Calculated properties

PBE predicts that face-centered cubic ruthenium has a mean density of states in a window of roughly ±0.4 eV centred on EF of 1.126 states/eV per atom.
PBE gives a (100) film of Sc3In2N5 (about 9 Å thick ({211} on the underlying cubic axes)) a conduction band minimum below the vacuum level of 3.57 eV.
WC gives a neutral H_i center in trigonal tantalum nitride (TaN) (P-3m1, #164) (supercell of 36 atoms) a mean density of states in a window of roughly ±0.4 eV centred on EF of 0.255 states/eV per atom.
EAM (force field) predicts that a (101) slab of L10 PdPt (t_film = 13.5 Å) has a surface energy σ of 1.90 J/m².
r²SCAN+D4 predicts that monoclinic Cd2MgHgS2Te2 (Cm, #8) has an average electron effective mass of 0.13 m_e.
MACE-MPA-0 (machine-learned potential) predicts that monoclinic PtGeO3 (Cc, #9) (remark: without LO-TO splitting) has a maximum zone-center phonon frequency (no LO-TO splitting) of 614 1/cm.
LDA gives a freestanding sheet of monoclinic WMo2S6 (Cm, #8) (2 monolayers) (remark: doubtful) an average electron effective mass of 0.44 m_e.
PBEsol predicts that a (100) slab of tetragonal GaAl2As3 (I-4m2, #119) (t_film = 8.0 Å) has a mean nearest-neighbour (NN) spacing of 2.443 Å, a slab thickness between the outermost nuclei of 6.564 Å and a minimum distance between any two atoms of 2.430 Å.
optB88-vdW predicts that hexagonal LaThIr6B4 (P6/mmm, #191) has a mean density of states in a window of roughly ±0.4 eV centred on EF of 0.377 states/eV per atom.
WC gives the (001) surface of ZnSiO3 (C2/m) (16.6 Å film) (remark: doubtful: it includes the strain energy of another functional's geometry) a surface energy σ of 0.87 J/m².
Experiment gives PdSe2 (distorted pyrite-type orthorhombic, Pbca) a band gap of 0.4 eV. HSE06 predicts that cubic palladium diselenide (PdSe2) (Pa-3, #205) has a calculated band-gap energy of 0.00 eV.
Experiment gives ZrO2 (phase not stated) a band gap of 5.8 eV (gate oxide). revPBE predicts that a (110) slab of anatase-type zirconia (t_film = 5.7 Å) has a calculated band-gap energy of 3.76 eV.
PBEsol predicts that cubic lanthanum hexaboride (LaB6) (Pm-3m, #221) has a mean density of states in a window of roughly ±0.4 eV centred on EF of 0.131 states/eV per atom.
PBE gives a sheet of InGa7Se5S3 a mean nearest-neighbour (NN) spacing of 2.445 Å, a z_max − z_min of the atomic positions of 5.139 Å, a lattice parameter a of 3.782 Å, a unit-cell parameter b of 13.11 Å, an average distance d_avg from In to the 4 nearest atoms of 2.607 Å and an average distance d_avg from Ga to the 4 nearest atoms of 2.470 Å.
PBE gives trigonal TaW3CN3 (P3m1, #156) a volume of 10.5 Å^3/atom.
LDA+U predicts that a (100) slab of tetragonal hafnium titanate (HfTiO4) (I-4m2, #119) (t_film = 3.9 Å) has an ionization potential of 7.37 eV.
PET-OMat-S+D3(BJ) (machine-learned potential) gives a Ta_W center (next to 6 S) in trigonal tungsten sulfoselenide (WSeS) (P3m1, #156) (1 in every 12 substituted) a substitutional energy of -1.03 eV.
r²SCAN+SOC predicts that an Au_Cu center (next to 8 Al and 3 Co) in trigonal CoNiCu2Al6 (P3m1, #156) (1 in every 6 substituted) (remark: doubtful: it includes the strain energy of another functional's geometry) has a substitutional energy of -0.29 eV.
PBE gives monoclinic MgCdZn2O4 (Pm, #6) a polycrystalline shear modulus in the Voigt-Reuss-Hill approximation of 34.49 GPa and an isotropic Young's modulus in the Voigt–Reuss–Hill (VRH) scheme of 94.00 GPa.
PBE gives a (0001) slab of rhombohedral nickel subsulfide (Ni3S2) (R32, #155) (t_film = 9.3 Å) (remark: doubtful: it includes the strain energy of another functional's geometry) a surface energy σ of 1.22 J/m².
LDA gives trigonal Ga5AlN5P (P3m1, #156) a mean density of states in a window of roughly ±0.4 eV centred on EF of 0.058 states/eV per atom.
rev-vdW-DF2 predicts that a freestanding sheet of hexagonal boron nitride (BN) (P-6m2, #187) (2 monolayers) (remark: doubtful) has an ionization potential of 6.04 eV.
r²SCAN predicts that V2NbTa2C5 (Immm) has a mean density of states in a window of roughly ±0.2 eV centred on EF of 0.426 states/eV per atom.
r²SCAN predicts that a Bi_Te center (site 5 of 5) in monoclinic In3GaGeTe5 (C2, #5) (1 in every 15 substituted) has a substitutional energy of 0.71 eV.